DFT results

Calculations on Ti4Mo3 in No. 8 with r2SCAN yield a shortest Mo–X distance (X in the first shell) of 2.583 Å and a d_max from Mo to its first coordination shell of 3.358 Å.

With r2SCAN, we obtain for beta′-MoO3 in P21/c a shortest Mo–X distance (X in the first shell) of 1.726 Å and a d_max from Mo to its first coordination shell of 2.269 Å.